First-principles data

With PET-OMat-S (machine-learned potential), we obtain for FeRh2In3 (P4/mmm) (remark: not the ground state; without LO-TO splitting) a highest zone-center phonon of 192 cm⁻¹.